Compound & Symmetry & Case & Theory & Remark & Result \\
\hline
a-SiCN:H (21 at.% H, Si46N32C26H28) & - & one Kr atom, deepest energy well in a single cell, centered 2.54 Å from the closest atom of the undisturbed matrix, with a closest contact of 2.60 Å between Kr and H & rev-vdW-DF2 on r2SCAN+rVV10 geometries & not checked against measurements; the glass is a bond-switching model & energy of solution from the gas phase (negative if energetically favourable) -0.32 eV \\
OSG (SiCOH) with one methyl group per three Si atoms (modeled as Si30C10O55H30) & - & one CO molecule, deepest energy well in a single cell, centered 2.81 Å from the closest atom of the undisturbed matrix, with a closest contact of 2.87 Å between C and H & PBE0-D3(BJ) on r2SCAN+rVV10 geometries & not checked against measurements; the glass is a bond-switching model & energy of solution from the gas phase (negative if energetically favourable) -0.27 eV \\
amorphous SiO2 network & - & one N2 molecule, deepest energy well in a single cell, centered 3.2 Å from the closest atom of the undisturbed matrix, with a closest contact of 3.16 Å between N and O & rev-vdW-DF2 on r2SCAN+rVV10 geometries & not checked against measurements; a learned potential made the glass & energy of solution from the gas phase (negative if energetically favourable) -0.24 eV \\
tetragonal TiAl3 (titanium trialuminide) & I4/mmm & B bound to the Ti vacancy, B next to 5 Al and 3 Ti, host Al displaced off the lattice sites, including the vacancy's formation, B taken from B2H6 with release of H2, removed Ti referred to the pure element & PBEsol on rescaled r2SCAN geometries & not checked against measurements; a site further from the vacancy may bind it more & dissolution energy neglecting zero-point vibrations 3.37 eV; heat of solution with the ZPE correction calculated in r2SCAN 3.00 eV \\
sodium interstitial in amorphous Ru37Ta37N26 & - & initially placed in the largest voids and relaxed, averaged over sites & RPBE on r2SCAN geometries & not checked against measurements; a learned potential made the glass & incorporation energy with respect to bulk Na 1.58 eV \\
Ti5Si3 & P63/mcm & interstitial W & optB86b-vdW on r2SCAN geometries & not checked against measurements; it pushes an atom of Si off its site & E_sol(W) vs. bulk W 2.73 eV \\
tetragonal Ti2N (dititanium nitride) & P42/mnm & Ru at an interstitial site & PBEsol on r2SCAN geometries & not checked against measurements; a lower, disordered structure isn't counted & E_sol(Ru) vs. bulk Ru 4.57 eV \\
V2N & P-31m & Cu on N's site, the lowest of the inequivalent sites, rich limits set by the pure elements or spontaneous vacancies, ignoring other compounds & r²SCAN & not checked against measurements & E_sol(Cu), V-rich, μ_Cu = E_bulk(Cu) 3.54 eV; E_sol(Cu), N-rich, μ_Cu = E_bulk(Cu) 6.82 eV \\
a-SiOCN containing 11 at.% H (Si40O40N18C10H14 cell) & - & one Ne atom, deepest energy well in a single cell, centered 2.65 Å from the closest atom of the undisturbed matrix, with a closest contact of 2.65 Å between Ne and H & r2SCAN+rVV10 & not checked against measurements; the glass is a bond-switching model & energy of solution from the gas phase (negative if energetically favourable) -0.14 eV; ZPE correction to E_sol 0.01 eV \\
an extra Mg atom in amorphous SiO2 of ordinary density, built by bond switching & - & charge +1, Fermi level at mid-gap, mean over cells' lowest sites & r²SCAN & not checked against measurements; the glass is a bond-switching model & incorporation energy with respect to bulk Mg 0.63 eV; solution energy relative to an isolated Mg atom -1.08 eV \\
an extra Mo atom in amorphous Al2O3 & - & charge +3, Fermi level at mid-gap, mean over cells' lowest sites & r²SCAN & not checked against measurements; a learned potential made the glass; the glass settled further in some cells & incorporation energy with respect to bulk Mo 2.28 eV; solution energy relative to an isolated Mo atom -3.34 eV \\
interstitial In atom in amorphous hydrogenated silicon carbonitride, a-SiCN:H, containing 39 at.% H & - & charge state +2, EF at midgap, averaged over the lowest-energy site of each cell & r2SCAN+rVV10 on r2SCAN geometries & not checked against measurements; the glass is a bond-switching model; charge or spin leaves the guest in some cells; the glass settled further in some cells & incorporation energy with respect to bulk In 3.82 eV; solution energy relative to an isolated In atom 1.18 eV \\
an extra Ni atom in amorphous CaMgSi2O6 & - & charge +1, Fermi level at mid-gap, mean over cells' lowest sites & r²SCAN & not checked against measurements; a learned potential made the glass & incorporation energy with respect to bulk Ni 1.37 eV; solution energy relative to an isolated Ni atom -3.22 eV \\
SiOₓ glass (x = 1.5, simulated as Si44O66) & - & one H2O molecule, deepest energy well in a single cell, centered 2.77 Å from the closest atom of the undisturbed matrix, with a closest contact of 1.92 Å between H and O & r2SCAN on r2SCAN+rVV10 geometries & not checked against measurements; the glass is a bond-switching model & energy of solution from the gas phase (negative if energetically favourable) -0.46 eV \\
hexagonal ZrB2 (zirconium diboride) & P6/mmm & Zr-site Cu & r²SCAN & not checked against measurements; may not be converged with the cell's size & heat of solution of copper (references: bulk Cu and bulk Zr) 4.93 eV \\
cubic Ni (nickel) & Fm-3m & vacancy-trapped nitrogen, ferromagnetic state, 5-fold Ni-coordinated N, including the cost of creating the vacancy, NH3 as N source and H2 as by-product & RPBE & not checked against measurements & dissolution energy neglecting zero-point vibrations 2.90 eV; ZPE-corrected solution energy 2.50 eV \\
porous organosilicate glass (SiCOH) with two methyl groups to three Si (modelled as Si27C18O45H54) & - & one CH4 molecule, at one cell's lowest site, centred 2.9 Å from the nearest atom of the undisturbed glass, closest contacts H to H 2.53 Å and H to H 2.57 Å & rev-vdW-DF2 on r2SCAN+rVV10 geometries & not checked against measurements; the glass is a bond-switching model & energy of solution from the gas phase (negative if energetically favourable) -0.26 eV \\
cobalt interstitial in amorphous SiO2 & - & charge state +3, EF at midgap, averaged over the lowest-energy site of each cell & r²SCAN & not checked against measurements; a learned potential made the glass; charge or spin leaves the guest in some cells & incorporation energy with respect to bulk Co 8.21 eV; solution energy relative to an isolated Co atom 3.58 eV \\
lanthanum interstitial in amorphous Al2O3 & - & charge state +3, EF at midgap, averaged over the lowest-energy site of each cell & PBEsol on r2SCAN geometries & not checked against measurements; a learned potential made the glass; the glass settled further in some cells & incorporation energy with respect to bulk La -3.07 eV; solution energy relative to an isolated La atom -7.82 eV \\
orthorhombic IrSi (iridium monosilicide) & Pnma & O bound to the Ir vacancy, O coordinated by 2 Si and 1 Ir, vacancy formation energy included, O referenced to O2 gas and removed Ir to elemental Ir & RPBE on rescaled r2SCAN geometries & not checked against measurements & dissolution energy neglecting zero-point vibrations -0.04 eV; heat of solution with the ZPE correction calculated in r2SCAN 0.01 eV \\
tantalum interstitial in amorphous Ru37Ta37N26 & - & initially placed in the largest voids and relaxed, averaged over sites & PBEsol on r2SCAN geometries & not checked against measurements; a learned potential made the glass & incorporation energy with respect to bulk Ta 0.08 eV \\
NiSi & Pnma & Au on Ni's site, rich limits set by the pure elements or spontaneous vacancies, ignoring other compounds & PBEsol on r2SCAN geometries & not checked against measurements & E_sol(Au), Ni-rich, μ_Au = E_bulk(Au) 1.76 eV; E_sol(Au), Si-rich, μ_Au = E_bulk(Au) 0.58 eV \\
magnesium interstitial in amorphous LaAlO3 & - & charge state +2, EF at midgap, averaged over the lowest-energy site of each cell & PBEsol on r2SCAN geometries & not checked against measurements; a learned potential made the glass & incorporation energy with respect to bulk Mg -2.68 eV; solution energy relative to an isolated Mg atom -4.39 eV \\
cubic RuAl (ruthenium aluminide) & Pm-3m & Ru-site Ni & optB86b-vdW on r2SCAN geometries & not checked against measurements & heat of solution of nickel (references: bulk Ni and bulk Ru) -0.32 eV \\
a-SiBCN containing 8 at.% H (Si28B24N54C8H10 cell) & - & one H2O molecule, deepest energy well in a single cell, centered 2.28 Å from the closest atom of the undisturbed matrix, with a closest contact of 2.20 Å between O and Si & PBE0-D3(BJ) on r2SCAN+rVV10 geometries & not checked against measurements; the glass is a bond-switching model; for the intact gas, which may also react with the glass & energy of solution from the gas phase (negative if energetically favourable) -0.83 eV \\
cubic CoSi2 (cobalt disilicide) & Fm-3m & Si-site Ni, rich limits from the elemental reference phases or the onset of spontaneous vacancy formation, neglecting secondary compound phases & RPBE on r2SCAN geometries & not checked against measurements & E_sol(Ni), Co-rich, μ_Ni = E_bulk(Ni) 0.36 eV; E_sol(Ni), Si-rich, μ_Ni = E_bulk(Ni) 0.98 eV \\
W & Im-3m & S trapped at a vacancy, S next to 9 W, including the vacancy's formation, S taken from H2S with release of H2 & r²SCAN & not checked against measurements & dissolution energy neglecting zero-point vibrations 2.88 eV; ZPE-corrected solution energy 2.77 eV \\
TaC & Fm-3m & interstitial B, most stable site, B next to 3 C and 1 Ta, B taken from α-rhombohedral B & RPBE on rescaled r2SCAN geometries & not checked against measurements & dissolution energy neglecting zero-point vibrations 3.75 eV \\
fluorosilicate glass (SiOF) with 7% F (modelled as Si36F8O68) & - & one HF molecule, at one cell's lowest site, centred 2.61 Å from the nearest atom of the undisturbed glass, closest contact H to O 1.71 Å & r2SCAN+rVV10 & not checked against measurements; the glass is a bond-switching model & energy of solution from the gas phase (negative if energetically favourable) -0.49 eV; ZPE correction to E_sol 0.08 eV \\
cubic NiAl (nickel monoaluminide) & Pm-3m & N bound to the Al vacancy, N adjacent to 2 Ni and 3 Al, one Ni_Al antisite formed by Ni vacating its own site, E_f(vacancy) included, reference states: N2 gas for N, the pure element for removed Al & r²SCAN & not checked against measurements & dissolution energy neglecting zero-point vibrations 2.65 eV; ZPE-corrected solution energy 2.67 eV \\
organosilicate glass (SiCOH) with CH2 as a quarter of its bridges (modelled as Si32C16O48H32) & - & one NH3 molecule, at one cell's lowest site, centred 2.35 Å from the nearest atom of the undisturbed glass, closest contact H to O 2.16 Å & PBE0-D3(BJ) on r2SCAN+rVV10 geometries & not checked against measurements; the glass is a bond-switching model & energy of solution from the gas phase (negative if energetically favourable) -0.50 eV \\
amorphous organosilicate dielectric (SiCOH) containing one -CH3 group per silicon atom (simulated as Si22C22O33H66) & - & one Ar atom, deepest energy well in a single cell, centered 2.66 Å from the closest atom of the undisturbed matrix, with a closest contact of 2.77 Å between Ar and H & r2SCAN on r2SCAN+rVV10 geometries & not checked against measurements; the glass is a bond-switching model & energy of solution from the gas phase (negative if energetically favourable) -0.03 eV \\